Crystal, Symmetry, Case, Functional, Result
rhombohedral CoNi2Ru2Si10, "R3m, rhombohedral", at 12 GPa, SCAN, density of states within about 0.4 eV of the Fermi level 0.287 states/eV per atom
orthorhombic AlAs4GaIn2, "Pmm2, orthorhombic", -2.4% biaxial strain in the (100) plane, PBE+D4, volume 25 Å³/atom